Computed values

Within TASK, scandium bismuth telluride (Sc3BiTe2) in Immm is found to have a density of states within about 0.2 eV of the Fermi level of 0.636 states/eV per atom.

ordered W1.5Mo1.5Ni in P4mm was studied in MACE-MPA-0 (machine-learned potential), where its volume equals 15 Å³/atom.

Cu2Bi2ZrO4Se2 in I4/mmm was studied in rev-vdW-DF2, where its mean electron effective mass equals 0.19 m_e.

Within hybrid DFT (HSE06), Al3Ga3S6TeSe2 in Cm (+3% biaxial strain in the (001) plane) is found to have a lattice constant a of 13.31 Å, a lattice constant b of 11.48 Å, a lattice constant c of 5.358 Å, a density of 3.436 g/cm³, a mean distance to the nearest neighbour of 2.332 Å and a shortest distance from Te to its first shell of neighbours of 2.527 Å.